Calculated properties

Task: estimate the r2SCAN (our DFT code, on a learned potential's structure, coarse mesh) result for the C-doped Ru (21-30) GB (interstitial site 1).
Answer: segregation energy normalised per defect -1.51 eV and boundary energy γ 1.11 J/m^2

Task: estimate the r2SCAN (VASP, on a learned potential's structure) result for O hopping along Si³⁺-SiH2(for O)-Si⁴⁺ at a Si(111)/SiO2 interface, model A (across 22: Si-O-Si 141°) at -2.4% strain.
Answer: ΔEf referenced to the same atom in the Si crystal -1.10 eV and energy after the jump minus energy before -0.580 eV

Task: estimate the r2SCAN (VASP, relaxed, spin orbit: False) result for the antimony dopant occupying germanium site 4 in atomic plane 1, surrounded by 2 Ti, 2 Ge and 1 Si atoms, in sample 19 of the interface between Si0.5Ge0.5 and amorphous Ti0.50(Si,Ge)0.50.
Answer: E_seg (bulk → site) -1.11 eV, electron Schottky barrier shift ΔφBn -0.185 eV and dopant-induced volume change 6.97 Å³

Q: What does PET-MAD (a learned potential) give for oxygen on a monolayer of Mg on Pt on Mo(110)?
A: The energy of adsorption of oxygen at 1/4 ML surface coverage is -6.11 eV, the energy of adsorption of additional oxygen from 1/4 up to 1/2 monolayer coverage is -5.63 eV, the differential O chemisorption energy (1/2 → 1 ML) is -2.73 eV and the perpendicular O–substrate stretch at θ = 1/4 ML is 339 1/cm.

Task: estimate the HSE06 result for P hopping along O-Si⁴⁺-O in amorphous SiO2, model B (around 27: Si-O-Si 128° and 129°).
Answer: ΔEf referenced to the same atom in the Si crystal 2.97 eV, energy after the jump minus energy before 1.03 eV and migration energy 1.03 eV

Q: What does r2SCAN give for a substitutional phosphorus impurity at the a-Ti0.50(Si,Ge)0.50-on-Si0.5Ge0.5 contact (sample 12, atomic plane 3, Si site 2, first shell of 2 Ge and 2 Si)?
A: The dopant-induced volume change is -0.314 Å³, the energy remaining after the dopant is removed is 0.0011 eV and the absolute value of the volume change that persists after the dopant is removed is 0.32 Å³.

Task: estimate the PET-MAD (a learned potential) result for the P-doped Rh Σ11(113) grain boundary (substitution at the loose site).
Answer: segregation energy normalised per defect -1.11 eV, boundary energy γ -1.05 J/m^2 and volume expansion per unit boundary area 1.00 Å

Q: What does PET-MAD (a learned potential) give for model 2 of the (10-14) boundary between Ru grains with the most tightly packed atom removed from a supercell 4 times the base cell?
A: The segregation energy normalised per defect is -1.30 eV, the boundary energy γ is 1.73 J/m^2 and the volume expansion per unit boundary area is 0.249 Å.

Task: estimate the kinetic Monte Carlo on BEEF-vdW (VASP) result for oxygen on a monolayer of Mo on W(110), after 30 L of O2 at 400 K.
Answer: oxygen surface coverage 0.95 ML

Q: What does r2SCAN (our DFT code, relaxing) give for the Cu Σ3(112) CSL boundary with C solute in interstitial void no. 1 (2-fold simulation cell)?
A: The segregation energy normalised per defect is -0.88 eV, the boundary energy γ is 0.217 J/m^2, the volume expansion per unit boundary area is 0.330 Å and the resistance-area product is 0.4434 fΩ m².

Task: estimate the r2SCAN result for the Ir Σ3(111) GB with interstitial B at site 1.
Answer: segregation energy normalised per defect -0.863 eV, boundary energy γ -1.98 J/m^2 and volume expansion per unit boundary area 1.06 Å

Q: What does r2SCAN (VASP, relaxed) give for the As-doped a-Ti0.33Si0.67/Si contact (sample 4, dopant on Si site 1 in plane 4, with 4 Si neighbors)?
A: The E_seg (bulk → site) is -0.41 eV, the electron Schottky barrier shift ΔφBn is -0.959 eV and the dopant-induced volume change is 0.342 Å³.

Task: estimate the r2SCAN (VASP, relaxed) result for Se in a void of the film (site 1, with 1 Ti, 3 Ge and 3 Si as neighbours) at a contact of amorphous Ti0.50(Si,Ge)0.50 on Si0.5Ge0.5, sample 19.
Answer: E_seg (bulk → site) -2.08 eV, electron Schottky barrier shift ΔφBn 2.51e-05 eV and dopant-induced volume change 12.6 Å³

Q: What does r2SCAN (VASP, relaxed, force limit: 0.01, spin orbit: False) give for the In-doped a-Ti0.50Si0.50/Si contact (sample 3, dopant on Si site 2 in plane 4, with 4 Si neighbors)?
A: The E_seg (bulk → site) is -0.789 eV, the electron Schottky barrier shift ΔφBn is 0.593 eV and the dopant-induced volume change is 5.44 Å³.

Q: What does a tunnelling model on HSE06 + SOC give for the phosphorus impurity occupying silicon site 4, surrounded by 6 Ni, in an amorphous Ni0.50Si0.50 contact layer on silicon (sample 2)?
A: The log10 of the specific contact resistivity in Ω·cm² is -8.80.

Q: What does r2SCAN (VASP, relaxed) give for Al replacing Si in the amorphous Ti0.50(Si,Ge)0.50 contact film on Si0.5Ge0.5 (site 11, 7 Ti and 3 Si neighbors, wide sample 3)?
A: The E_seg (bulk → site) is -0.879 eV, the electron Schottky barrier shift ΔφBn is 0.0234 eV and the dopant-induced volume change is 3.87 Å³.

Task: estimate the PET-MAD (a learned potential) result for the Ir Σ9(221) GB with two H interstitials (sites 1 and 3).
Answer: segregation energy normalised per defect -0.474 eV and volume expansion per unit boundary area 0.454 Å

Q: What does the mean of r2SCAN and BEEF-vdW give for O2 on Ir(111) precovered with 1/2 ML O?
A: The O2 dissociation barrier is 0.48 eV, the dissociative ΔE_ads of O2 is -1.17 eV and the work function of the surface without the incoming O2 is 6.22 eV.

Q: What does PET-MAD (a learned potential) give for the Ge diffusion step at the (110) Si/SiO2 boundary (structure D, path Si³⁺→O→Si⁴⁺, across #28, Si-O-Si = 158°)?
A: The ΔEf referenced to the same atom in the Si crystal is 4.18 eV and the energy after the jump minus energy before is -0.0453 eV.

Task: estimate the r2SCAN (VASP, four layers) result for oxygen on Tc(0001) at +9% strain.
Answer: energy of adsorption of oxygen at 1/4 ML surface coverage -4.33 eV, energy of adsorption of additional oxygen from 1/4 up to 1/2 monolayer coverage -3.90 eV, differential O chemisorption energy (1/2 → 1 ML) -3.13 eV and perpendicular O–substrate stretch at θ = 1/4 ML 425 1/cm

Task: estimate the PET-MAD (a learned potential) result for the Σ3(112) GB of Mo with C_i at site 3 and S_Mo at the tight site.
Answer: segregation energy normalised per defect -0.829 eV, boundary energy γ -1.59 J/m^2 and volume expansion per unit boundary area 1.09 Å

Q: What does PET-MAD (a learned potential) give for O* on +3.5%-strained Ni_ML/Cu/Ni(111)?
A: The energy of adsorption of oxygen at 1/4 ML surface coverage is -3.93 eV, the energy of adsorption of additional oxygen from 1/4 up to 1/2 monolayer coverage is -2.96 eV, the differential O chemisorption energy (1/2 → 1 ML) is -1.28 eV and the perpendicular O–substrate stretch at θ = 1/4 ML is 511 1/cm.

Task: estimate the OrbMol (a learned potential, on PBE0 structures) result for the pathway for SiHCl insertion into the H3Si-OH bond.
Answer: well depth of the reactant complex 57.75 kJ mol⁻¹, barrier to insertion -8.65 kJ mol⁻¹ and product energy relative to separated reactants -189.62 kJ mol⁻¹

Q: What does r2SCAN (our DFT code, unrelaxed) give for B in a void of the film (site 3, with 3 Ti, 4 Ge and 1 Si as neighbours) at a contact of amorphous Ti0.50(Si,Ge)0.50 on Si0.5Ge0.5, sample 16?
A: The E_seg (bulk → site) is -0.306 eV and the electron Schottky barrier shift ΔφBn is -0.106 eV.